Computed values

Q: What does r2SCAN+rVV10 give for (Zn, W) co-doped anatase TiO2 (1 Zn_Ti + 1 W_Ti in 16 f.u.) (lowest arrangement found, stress-free, space group Pmm2) (remark: not checked against measurements)?
A: The shortest unit-cell edge is 3.778 Å, the intermediate unit-cell dimension is 3.788 Å, the maximum lattice parameter is 9.591 Å, the V/f.u. is 34.32 Å^3 and the maximum atomic offset with respect to the ideal structure is 0.19 Å.

Q: What does r2SCAN+rVV10 give for α-PbO2-type TiO2 with 1 In for Ti and 1 V for Ti in 16 formula units (lowest arrangement found, stress-free, space group P1) (remark: not checked against measurements; the α-PbO2-type cell's phonons weren't tested)?
A: The shortest unit-cell edge is 4.552 Å, the intermediate unit-cell dimension is 4.901 Å, the maximum lattice parameter is 5.526 Å, the V/f.u. is 30.82 Å^3 and the maximum atomic offset with respect to the ideal structure is 0.21 Å.